{"formula": "Cu2NiIn", "sg": "F-43m, cubic", "xc": "PET-OMat-S (machine-learned potential)", "E_f [eV per atom]": 0.00}
{"formula": "PbWS3Se", "sg": "P3m1, trigonal", "xc": "LDA", "remark": "doubtful: it includes the strain energy of another functional's geometry", "E_f [eV per atom]": -0.18}
{"formula": "K2SnBr3I3", "sg": "Fmm2", "xc": "r²SCAN", "remark": "doubtful: it includes the strain energy of another functional's geometry", "E_f [eV per atom]": -1.29}
{"formula": "HfZrN2", "sg": "C2/m", "xc": "optB88-vdW", "near-Fermi-level density of states (DOS, window half-width ≈ 0.4 eV) [states/eV per atom]": 0.316}